| Formula | Symmetry | System | Method | Ionization potential (IP) [eV] |
|---|---|---|---|---|
| Ba2 O9 P2 Te1 | P-1, triclinic | (001) face, terminated by Te over O, from the bulk band edges | r²SCAN | 6.22 |